DFT results

| Crystal | Symmetry | System | Functional | Remark | Result |
|---|---|---|---|---|---|
| ZrAuAl2 (001) surface | Cmcm | 13.4 Å film | r2SCAN+SOC | doubtful: it includes the strain energy of another functional's geometry | surface energy γ 1.72 J/m^2 |
| ZrPo (10-10) surface | P63/mmc | 13.0 Å film | BEEF-vdW | doubtful: it includes the strain energy of another functional's geometry | surface energy γ 0.35 J/m^2 |
| NaCl-type magnesium selenide | - | Sb_{Mg}, 1 in 27 | DFT (r2SCAN) | - | unit cell dimension a 5.503 Å; mean dopant-site bond length (CN = 6) 2.864 Å; per-atom volume change ΔV/V0 1.641 % |
| ZrTi2Nb6 (110) surface | C2/m | 8.3 Å film | HSE12s+SOC | - | E_vac − EF 3.71 eV |
| Pd3Sb2S2 | I213 | V_{S}[0], 28-atom cell, from the pure elements | PET-OMAD-S (machine-learned potential) | - | E_form 1.14 eV |
| Cu2FeAlO4 (10-10) surface | P-3m1 | 12.2 Å film | DFT (PBEsol) | doubtful: the run may have ended in a false, metastable or unconverged electronic or spin state | density of states N(E) averaged over approximately EF ± 0.2 eV 0.281 states/eV per atom; spin polarization near the Fermi level -90.21 %; largest atomic spin magnetic moment 2.457 Bohr magnetons |
| Ti3Ir2Ge3 | P-62m | Al_{Ge}, 1 in 9 | r2SCAN+D3(BJ) | - | substitution energy E_sub 0.02 eV |
| Ti4CoBi2 | C2/c | V_{Co}[0], 28-atom cell | DFT (r2SCAN) | - | density of states N(E) averaged over approximately EF ± 0.4 eV 0.965 states/eV per atom |